First-principles data

| Formula | Space group | System | Method | Result |
|---|---|---|---|---|
| CoAl₅Te₃O₁₈ | P321 | - | DFT (r2SCAN) | shear modulus G 142 GPa; Young's modulus 353 GPa |
| Mo₂C₈O₂NCl₄ | P2/m | - | r2SCAN+rVV10 | average volume per atom 14.0 Å3/atom |
| Ru₄Os₅Ga₃Al₃Si₉ | P1̄ | temperature: 300 | Boltzmann equation in r2SCAN | average phonon linewidth-to-frequency ratio at 300 K from the Boltzmann transport equation with r2SCAN 1.06 %; r2SCAN BTE coherent share of κ_lat at 300 K 8.76 % |
| Mg₂Zn₅Al₂(Br₂Cl)₂(OH)₁₄F₄ | P1̄ | - | r2SCAN+rVV10 with independent particles and HSE06's gap, at long wavelengths | zero-frequency birefringence at the independent-particle level 0.488; independent-particle refractive index in the long-wavelength limit 1.77 |